Simulation summary

According to LAK on r2SCAN geometries, an O atom (bonded to 1 In and 2 Ga; 2.82 Å from the defect) at an O vacancy holding two H (charge +2; as one H on metal and a hydroxyl; the missing O was bonded to 2 Ga; nearest metals Ga at 1.8 Å, Ga at 2.0 Å, Ga at 2.7 Å, In at 3.3 Å and In at 3.5 Å) in a-InGaO (In:Ga = 1:2) (remark: such values missed their lab check; a learned potential made the glass) has a C_Q(¹⁷O) of 4.35 MHz.
At the HSE06 on r2SCAN geometries level, an O atom (bonded to 3 In and 1 Zn; 3.28 Å from the defect) at an O vacancy (charge 0; the missing O was bonded to 3 Zn; nearest metals Zn at 1.5 Å, Zn at 1.7 Å, Zn at 1.7 Å, Zn at 2.9 Å and Zn at 3.2 Å) in a-InZnO (In:Zn = 1:2) (remark: such values missed their lab check; a learned potential made the glass) shows a C_Q(¹⁷O) of -2.35 MHz.
At the HSE06 on r2SCAN geometries level, an O atom (bonded to 2 Ga and 1 Zn; 3.00 Å from the defect) at an O vacancy (charge 0; the missing O was bonded to 3 Ga; nearest metals Ga at 1.4 Å, Ga at 2.2 Å, Ga at 2.8 Å, Zn at 3.3 Å and Ga at 3.3 Å) in a-GaZnO (Ga:Zn = 2:1) (remark: such values missed their lab check; a learned potential made the glass) shows a C_Q(¹⁷O) of 3.86 MHz.
At the r²SCAN level, an O atom (bonded to 3 In and 1 Zn; 2.91 Å from the defect) at interstitial H (charge -1; as H on metal; nearest metals In at 1.9 Å, In at 2.0 Å, Ga at 2.7 Å, In at 3.1 Å and Zn at 3.2 Å) in amorphous In-Ga-Zn oxide (In:Ga:Zn = 2:3:1) (remark: such values missed their lab check; a learned potential made the glass; usually not the lowest form at this charge; includes a lasting rearrangement of the glass) shows a C_Q(¹⁷O) of 3.42 MHz and a quadrupole asymmetry parameter η of 0.74.
According to LAK on r2SCAN geometries, an O atom (bonded to 4 Zn; 3.23 Å from the defect) at an O vacancy with one H 2.3 Å away (charge -1; as H on metal; the missing O was bonded to 1 Ga and 3 Zn; the metals nearest to the vacant site are Zn at 1.3 Å, Ga at 1.5 Å, Zn at 2.0 Å, Zn at 2.4 Å and Zn at 3.5 Å) in a-GaZnO (Ga:Zn = 1:5) (remark: such values missed their lab check; a learned potential made the glass; metals trap two of the electrons, and in HSE06 such forms are almost never as stable as charge +1; the sign means little, as η is near 1) has a C_Q(¹⁷O) of -1.63 MHz.
At the LAK on r2SCAN geometries level, an O atom (bonded to 3 In and 1 Zn; 2.80 Å from the defect) at an O vacancy holding one H (charge +1; as H on metal; the missing O was bonded to 2 In and 2 Zn; nearest metals Zn at 1.8 Å, Zn at 2.0 Å, In at 2.1 Å, In at 3.0 Å and In at 3.7 Å) in a-InZnO (In:Zn = 2:1) (remark: such values missed their lab check; a learned potential made the glass; includes a lasting rearrangement of the glass; the sign means little, as η is near 1) shows a C_Q(¹⁷O) of -2.66 MHz.
At the r²SCAN level, an O atom (bonded to 2 In, 1 Ga and 1 Zn; 3.15 Å from the defect) at an O vacancy holding one H (charge +1; as H on metal; the missing O was bonded to 2 In and 1 Ga; nearest metals Ga at 1.8 Å, In at 2.2 Å, In at 2.3 Å, In at 3.6 Å and Ga at 3.7 Å) in amorphous In-Ga-Zn-O (In:Ga:Zn = 3:2:1) (remark: such values missed their lab check; a learned potential made the glass) shows a C_Q(¹⁷O) of 3.19 MHz and a quadrupole asymmetry parameter η of 0.73.
At the LAK on r2SCAN geometries level, an O atom (bonded to 1 In and 2 Ga; 3.49 Å from the defect) at an O vacancy holding one H (charge -1; as H on metal; the missing O was bonded to 2 Ga and 1 Zn; nearest metals Zn at 1.6 Å, Ga at 1.7 Å, Ga at 1.9 Å, Ga at 3.2 Å and Ga at 3.2 Å) in amorphous In-Ga-Zn-O (In:Ga:Zn = 1:4:1) (remark: such values missed their lab check; a learned potential made the glass; metals trap two of the electrons, and in HSE06 such forms are almost never as stable as charge +1) shows a C_Q(¹⁷O) of 4.04 MHz.
At the HSE06 on r2SCAN geometries level, an O atom (bonded to 2 In and 2 Ga; 3.28 Å from the defect) at interstitial H (charge +1; as a hydroxyl; nearest metals In at 2.6 Å, In at 2.6 Å, In at 2.8 Å, Ga at 2.8 Å and Ga at 3.0 Å) in amorphous In-Ga oxide (In:Ga = 2:1) (remark: such values missed their lab check; a learned potential made the glass) shows a C_Q(¹⁷O) of 1.75 MHz.
At the HSE06 on r2SCAN geometries level, an O atom (neighbours Ga at 1.81 Å (which has 4 O), Ga at 1.89 Å (5 O), Ga at 2.03 Å (5 O); 2.26 Å from the defect) at an O vacancy (charge +2; the missing O was bonded to 3 Ga; nearest metals Ga at 2.2 Å, Ga at 2.5 Å, Ga at 2.6 Å, Ga at 3.1 Å and Zn at 3.1 Å) in a-GaZnO (Ga:Zn = 5:1) (remark: such values missed their lab check; a learned potential made the glass) shows a C_Q(¹⁷O) of 4.90 MHz and a quadrupole asymmetry parameter η of 0.60.